DFT results

| formula | space group | functional | remark | result |
|---|---|---|---|---|
| InAuS | No. 67 | PBE | doubtful | E_f -0.08 eV per atom |
| YNbCS | No. 160 | PET-OMat-S (machine-learned potential) | - | minimum optical phonon frequency ω_min at the Γ point (imaginary modes negative) 153.9 cm^-1 |